DFT results

Within optB86b-vdW, GeSiTi2V2 in P4mm is found to have an electronic DOS in a window of about ±0.4 eV centered on the Fermi energy of 0.610 states/eV per atom.
V(C)⁰ (site 2 of 3) in C5Hf4Mo in R-3m (30-atom cell, chemical potentials of the pure elements) was studied in PET-OMat-S (machine-learned potential), where its E_form equals 1.22 eV.
Within PBEsol, Pd substituting for Co in SrLaCoH6 in F-43m (1 in 8) is found to have an a-axis length of 7.296 Å, a mean dopant–neighbour distance over the 6 closest atoms of 1.825 Å and a volume change per atom of 1.055 %.
Within LDA, MgSc2Hf in R-3m (remark: doubtful: it includes the strain energy of another functional's geometry) is found to have a formation energy per atom of 0.04 eV/atom.